Calculated properties

Compound  Case  Functional  Remark  Result
a-SiO2 with 4.1 surface OH sites per nm²  etch step (*O)SiF3 + HF(g) + MeOH(g) → *OH + CH3OH(g) + SiF4(g) (HF breaking the last Si-O back bond, with MeOH as the proton's relay; once the site has reacted with 2 HF), at the silicon atom originally bound to fluorine at 1.56, 1.57 and 1.57 Å and to oxygen at 1.60 Å, with the 1.60 Å bond being cleaved, 1.45 nm² slab model  HSE06-D3(BJ)//r²SCAN+rVV10 with a ωB97M-V cluster correction  r2SCAN+rVV10 missed its lab check on barriers; a higher saddle may lie on the way; a lower path may exist; one patch of a glass that a learned potential made; one site of one small amorphous model; the saddle covers only a later part of the step; the surface is metastable, as it has a lower form  E_a from the start of the path 0.91 eV; transition state energy E_TS referenced to the free reactants -0.43 eV
fivefold site of ScF3(100)  ligand transfer F* + Al(C2H5)3 → C2H5* + AlF(C2H5)2, which hands C2H5 to a top Sc atom (originally bonded to 5 F), in-plane supercell area: 1.62 nm2  r²SCAN+rVV10  this method missed its lab check on barriers; no saddle was found; the product has a lower form  ΔE‡ relative to the adsorbed state 3.35 eV
Si(110) with all top-layer Si atoms singly H-terminated  reaction Si-H* + Si2Cl6 → Si-Si(SiCl3)Cl2* + HCl (ligand exchange on a hydrogen-ended surface; SiCl3 = trichlorosilyl), computational cell spanning 1.25 nm^2  rev-vdW-DF2//r²SCAN+rVV10  not checked against measurements  transition-state energy above the adsorbed reactants 2.32 eV; transition state energy E_TS referenced to the non-interacting reactants 1.90 eV; reverse barrier height measured from the adsorbed product state 1.53 eV; effective activation barrier E_eff (maximum height of any state above any preceding state, desorption included) 2.32 eV
amorphous La2Si2O7  reaction Si-O + NH3 → Si-NH2 + H-O of one molecule with one Si-O bond, mean over 2 typical bonds  r²SCAN on r²SCAN+rVV10 geometries  barely checked against measurements; a learned potential made the glass; probably about 0.2 eV too low, to judge by coupled cluster on molecules; the search is unsure in glasses with a metal; at some sites the attacked bond doesn't fully break; a higher saddle may lie on the way; includes the molecule's move from another atom, where it may react more easily  E_a (from the molecule's lowest state next to the bond) 1.84 eV